orthorhombic ThCo2Ni3 [#65] was studied in DFT (r2SCAN), where its highest magnetic moment on any atom equals 1.68 μ_B, its magnetisation μ_0M equals 0.48 T, its magnitude of the spin polarization at the Fermi level equals 59 % and its energy advantage of parallel spin alignment over the best alternative arrangement equals 19.3 meV per magnetic atom.

Within DFT (r2SCAN), hexagonal V6Si2B [#189] (remark: the magnetic order is undecided) is found to have a highest magnetic moment on any atom of 0.34 μ_B, a magnetisation μ_0M of 0.10 T, a magnitude of the spin polarization at the Fermi level of 9 % and an energy advantage of parallel spin alignment over the best alternative arrangement of 4 meV per magnetic atom.